First-principles data

harmonic transition-state theory on RPBE//rev-vdW-DF2 predicts that the reaction Ru(C6H6)(tmm)* → Ru(CH2C(CH)CH2)(C6H6)* + H* on Ru(0001) precovered with 10.1 H per nm² (1.59 nm² cell, tmm: trimethylenemethane) (remark: the search may have missed a lower arrangement of the layer; any barrier to entering the layer is left out; may be too fast, as any rise to the separated fragments isn't counted) has a log10 of the reactive sticking coefficient at 300 °C, neglecting site blocking by the layer of -10.4.